Computed values

* monoclinic Al2Te2S3 [No. 12]: rev-vdW-DF2 volume 25.6 A^3/atom
* Sr2AgAu5Ga8 [I4mm]: MACE-MPA-0 (machine-learned potential) volume 21.5 A^3/atom
* monoclinic MgPb2I6 [No. 12]: MACE-MPA-0+D3(BJ) (machine-learned potential) volume 39.7 A^3/atom
* monoclinic CuTeSeCl [No. 14]: r2SCAN+D3(BJ) volume 25.0 A^3/atom